Simulation summary

At the PBEsol level, Co2Mg3 [P-3m1] (remark: doubtful: the cell is unstable against strain in DFT) shows an elastic constant C11 of 37.28 GPa, an elastic constant C12 of 135.4 GPa, an elastic constant C13 of 31.98 GPa, an elastic constant C33 of 95.70 GPa and an elastic constant C44 of 16.37 GPa. At the r2SCAN level, CoNi2Cd [P4/mmm] shows an elastic constant C12 of 95.53 GPa, an elastic constant C13 of 146.3 GPa, an elastic constant C33 of 188.4 GPa, an elastic constant C44 of 91.90 GPa, a largest spin moment on one atom of 2.044 μB and a Poisson's ratio (Hill average) of 0.340.